First-principles data

| Crystal | Case | Theory | Remark | Result |
|---|---|---|---|---|
| Mo(NMe2)4 adsorbed on amorphous SiO2 with 4.1 F per nm² | coverage 0.69 per nm², reacted: 1 of its N on 1 Si, its Mo on 2 O, inserted into a surface bond, and in the surface 1 Si-O bond opened | rev-vdW-DF2//r2SCAN+rVV10 | not checked against measurements; one small patch, and a learned potential made the glass; the surface is metastable, as it has a lower form; other products may be lower | E_ads for reactive adsorption from the gas phase (negative if exothermic) -0.72 eV |
| a-InGaZnO4 | Zn atom (bonded to 4 O; to 5 O without the defect; 2.77 Å from the defect) at an O vacancy holding two H (charge +2; as one H on metal and a hydroxyl; the missing O was bonded to 3 In and 1 Ga; nearest metals In at 2.1 Å, In at 2.2 Å, Ga at 2.3 Å, In at 2.4 Å and Ga at 3.4 Å) | r2SCAN | such values missed their lab check; a learned potential made the glass | ⁶⁷Zn C_Q -17.8 MHz; asymmetry ηQ of the quadrupole coupling tensor 0.89 |
| the reaction AlH3Cl* + RuCl3* → RuHCl3* + AlH2Cl* on Ru(0001) | - | rev-vdW-DF2 | this method missed its lab check; only an estimate, as no saddle converged | barrier height from the separately adsorbed reactants 0.56 eV |
| Mo(321) with adsorbed SiHCl | - | rev-vdW-DF2 | - | Bader net charge Q_ads -0.61 e; ΔWF on adsorption, 1.11 nm² per adsorbate 0.34 eV; highest-frequency harmonic mode of the adsorbate 1392 cm⁻¹ |